DFT results

In₂BNP₂ (Cm) by r2SCAN meta-GGA -> shortest distance from In to its first shell of neighbours 2.204 Å, longest distance from In to its first shell of neighbours 2.218 Å